According to HSE, interstitial hydrogen in a monoclinic HfO₂(001) stack between TaC(001) electrodes (1.9 Å from the electrode's outer plane at interface 1, 7.5×10¹³ per cm²) (remark: one site in one model) has an electrons donated by the defect to the electrode (Bader) of -0.46 and a net Bader charge of the H atom of -0.57 e.

At the r²SCAN level, V_O in an amorphous-HfO₂ stack between TaN(001) electrodes (3.7 Å from the electrode's outer plane at interface 2, in the amorphous HfO2, at a site bonded to 3 Hf, 8.0×10¹³ per cm²) (remark: one site in one model) shows an electrons donated by the defect to the electrode (Bader) of 0.00 and a shortest Hf···Hf distance across the vacancy site of 3.17 angstrom.

According to LAK, N_i in an Mo(110)/a-Al₂O₃/Mo(110) stack (1.3 Å from the electrode's outer plane at interface 1, 8.9×10¹³ per cm²) (remark: one site in one model; unstable Bader basins) has an electrons donated by the defect to the electrode (Bader) of -1.07 and a net Bader charge of the N atom of -2.02 e.

At the LAK level, interstitial fluorine in an a-HfO₂ stack contacted on both sides by TiN(001) electrodes, with an O excess of 5.2 nm⁻² (2.5 Å from the electrode's outer plane at interface 1, 8.6×10¹³ per cm²) (remark: one site in one model) shows an electrons donated by the defect to the electrode (Bader) of -0.55 and a net Bader charge of the F atom of -0.81 e.

At the GGA-PBEsol level, Si_Al in an amorphous-Al₂O₃ stack between W(110) electrodes carrying 6.2×10¹⁴ additional O per cm² (3.1 Å from the electrode's outer plane at interface 1, in the amorphous Al2O3, at a site bonded to 4 O, 8.8×10¹³ per cm²) (remark: one site in one model) shows an electrons donated by the defect to the electrode (Bader) of 0.43 and a net Bader charge of the Si atom of 3.24 e.

According to r²SCAN, a vacancy on an O site in an W(110)/a-HfO₂/W(110) stack enriched by 6.2 O atoms per square nanometre (3.6 Å from the electrode's outer plane at interface 2, in the amorphous HfO2, at a site bonded to 4 Hf, 8.8×10¹³ per cm²) (remark: one site in one model) has an electrons donated by the defect to the electrode (Bader) of -0.02 and a shortest Hf···Hf distance across the vacancy site of 3.26 angstrom.

According to r²SCAN, interstitial O in a stack of orthorhombic Hf0.5Zr0.5O2 between W(001) electrodes (1.6 Å from the electrode's outer plane at interface 2, 7.5×10¹³ per cm²) (remark: one site in one model) has an electrons donated by the defect to the electrode (Bader) of -0.95, a nearest-neighbour distance of the O atom (O–W) of 2.06 angstrom and a net Bader charge of the O atom of -1.32 e.

At the LAK level, N-for-O substitution in the Mo(110)/a-SiO₂/Mo(110) stack (excess O: 1.8 nm⁻²) (1.5 Å from the electrode's outer plane at interface 1, at a site bonded to 2 Mo + 1 Si, 8.9×10¹³ per cm²) (remark: one site in one model) shows an electrons donated by the defect to the electrode (Bader) of -0.38 and a net Bader charge of the N atom of -1.89 e.

According to LAK, substitutional Cl at the O site in orthorhombic Hf₀.₅Zr₀.₅O₂ between TiN(111) electrodes with an excess of 5.6 O per nm² (7.3 Å from the electrode's outer plane at interface 1, in the orthorhombic Hf0.5Zr0.5O2, at a site bonded to 2 Hf + 1 Zr, 6.3×10¹³ per cm²) (remark: one site in one model) has an electrons donated by the defect to the electrode (Bader) of -0.38 and a net Bader charge of the Cl atom of -0.71 e.

At the r²SCAN level, H on O's site in a stack of amorphous HfO₂ between Ru(0001) electrodes (1.0 Å from the electrode's outer plane at interface 1, at a site bonded to 3 Hf + 1 Ru, 10.5×10¹³ per cm²) (remark: one site in one model; the defect moves or rebonds away from this site) shows an electrons donated by the defect to the electrode (Bader) of 0.64, a nearest-neighbour distance of the H atom (H–Ru) of 1.83 angstrom and a net Bader charge of the H atom of -0.38 e.

According to r²SCAN, Cl on O's site in a stack of amorphous HfO2 and amorphous SiO2 between TiN(001) electrodes with 1.7 more O per nm² (2.4 Å from the electrode's outer plane at interface 1 (with the amorphous HfO2), at a site bonded to 2 Hf + 1 Ti, 8.6×10¹³ per cm²) (remark: one site in one model) has an electrons donated by the defect to the electrode (Bader) of 0.50, a nearest-neighbour distance of the Cl atom (Cl–Hf) of 2.35 angstrom and a net Bader charge of the Cl atom of -0.70 e.

At the GGA-PBEsol level, N on O's site in a stack of monoclinic HfO2(010) between Mo(110) electrodes (1.4 Å from the electrode's outer plane at interface 1, at a site bonded to 2 Hf + 2 Mo, 9.4×10¹³ per cm²) (remark: one site in one model) shows an electrons donated by the defect to the electrode (Bader) of -0.23 and a net Bader charge of the N atom of -1.52 e.

At the r²SCAN level, interstitial fluorine in an a-Al₂O₃ stack contacted on both sides by TaN(001) electrodes, with an O excess of 4.8 nm⁻² (2.0 Å from the electrode's outer plane at interface 1, 8.0×10¹³ per cm²) (remark: one site in one model) shows an electrons donated by the defect to the electrode (Bader) of -0.65, a nearest-neighbour distance of the F atom (F–Al) of 1.71 angstrom and a net Bader charge of the F atom of -0.87 e.

At the LAK level, an O vacancy in a stack of amorphous ZrO2 between TiN(001) electrodes with 5.2 more O per nm² (1.9 Å from the electrode's outer plane at interface 1, at a site bonded to 1 Ti + 2 Zr, 8.6×10¹³ per cm²) (remark: one site in one model; only metastable here) shows an electrons donated by the defect to the electrode (Bader) of 0.83.

According to r²SCAN, interstitial F in a stack of a-SiO₂ between W(110) electrodes, O-enriched by 1.8 per nm² (1.6 Å from the electrode's outer plane at interface 1, 8.8×10¹³ per cm²) (remark: one site in one model) has an electrons donated by the defect to the electrode (Bader) of -0.67, a nearest-neighbour distance of the F atom (F–W) of 2.12 angstrom and a net Bader charge of the F atom of -0.74 e.

At the r²SCAN level, C on O's site in a stack of amorphous Al₂O₃ between Ru(0001) electrodes (1.3 Å from the electrode's outer plane at interface 1, at a site bonded to 2 Al + 1 Ru, 10.5×10¹³ per cm²) (remark: one site in one model; the defect moves or rebonds away from this site) shows an electrons donated by the defect to the electrode (Bader) of 0.40, a nearest-neighbour distance of the C atom (C–Ru) of 1.97 angstrom and a net Bader charge of the C atom of -1.11 e.

According to LAK, vacant O site in a stack of non-crystalline HfO₂ between Pt(111) contacts (5.2 Å from the electrode's outer plane at interface 2, in the amorphous HfO2, at a site bonded to 4 Hf, 9.9×10¹³ per cm²) (remark: one site in one model; run without spin) has an electrons donated by the defect to the electrode (Bader) of 0.92.

According to HSE, Cl in place of O in the a-SiO₂ stack between TaN(001) electrodes, with an added 4.0 O/nm² (2.5 Å from the electrode's outer plane at interface 1, at a site bonded to 1 Si + 1 Ta, 8.0×10¹³ per cm²) (remark: one site in one model) has an electrons donated by the defect to the electrode (Bader) of 0.54 and a net Bader charge of the Cl atom of -0.77 e.

At the HSE level, an O vacancy in a stack of amorphous Al2O3 between Pt(111) electrodes (9.0 Å from the electrode's outer plane at interface 2, in the amorphous Al2O3, at a site bonded to 3 Al, 9.9×10¹³ per cm²) (remark: one site in one model; run without spin) shows an electrons donated by the defect to the electrode (Bader) of 1.35 and a shortest Al···Al distance across the vacancy site of 3.23 angstrom.

At the r²SCAN level, an O vacancy in a stack of amorphous SiO2 between Pt(111) electrodes (1.5 Å from the electrode's outer plane at interface 1, at a site bonded to 2 Pt + 1 Si, 9.9×10¹³ per cm²) (remark: one site in one model) shows an electrons donated by the defect to the electrode (Bader) of 1.07 and a shortest cross-vacancy distance d_Si–Pt of 2.33 angstrom.

According to r²SCAN, La on Si's site in a stack of amorphous SiO2 between TiN(001) electrodes with 1.7 more O per nm² (2.9 Å from the electrode's outer plane at interface 1, at a site bonded to 1 N + 3 O, 8.6×10¹³ per cm²) (remark: one site in one model; the defect moves or rebonds away from this site) has an electrons donated by the defect to the electrode (Bader) of -0.72, a nearest-neighbour distance of the La atom (La–O) of 2.2 angstrom and a net Bader charge of the La atom of 2.14 e.

At the LAK level, Si_Hf in a stack of (001)-oriented m-HfO₂ between (001)-oriented Ti₃AlC electrodes (2.9 Å from the electrode's outer plane at interface 1, at a site bonded to 6 O, 7.5×10¹³ per cm²) (remark: one site in one model) shows an electrons donated by the defect to the electrode (Bader) of 0.09 and a net Bader charge of the Si atom of 3.34 e.

According to LAK, TiN(001)/a-Ta₂O₅/TiN(001) stack with an interstitial O (1.9 Å from the electrode's outer plane at interface 1, 8.6×10¹³ per cm²) (remark: one site in one model; the defect moves or rebonds away from this site) has an electrons donated by the defect to the electrode (Bader) of -0.72 and a net Bader charge of the O atom of -1.27 e.

According to GGA-PBEsol, TiN(001)/a-Al₂O₃/TiN(001) stack with an interstitial H (1.1 Å from the electrode's outer plane at interface 1, 8.6×10¹³ per cm²) (remark: one site in one model) has an electrons donated by the defect to the electrode (Bader) of 0.34 and a net Bader charge of the H atom of 0.37 e.